Ni-Cu-In-Ga compound Ni$_{4}$Cu$_{2}$InGa (No. 139), on the lattice of Pt4Cu2InGa by r²SCAN => reflectance at 589 nm 52.95 %, refractive index at 589 nm 2.609, extinction coefficient at 589 nm 3.026, refractive index at 193 nm 1.057, extinction coefficient at 193 nm 1.994
zirconium niobium vanadium nitride (ZrNbVN$_{3}$) (No. 44), -0.8% biaxial strain in the (001) plane by rSCAN => net magnetic moment 0.27 μB per atom